Computed values

r2SCAN predicts that Cd4CF4 (I4/mmm) has an effective mass of electrons of 0.23 m_0.